DFT results

ZnInGaO4 (R3m), Al on In's site, ordered model, neutral, 1e20 defects/cm³, 300 K, relaxation-time approximation / PBEsol (partly with r2SCAN force constants) + T-matrix and Boltzmann transport (remark: the same calculation in r2SCAN missed its lab check; the real, disordered material conducts heat much less well) / phonon MFP Λ at κ_cum/κL = 50% 180 nm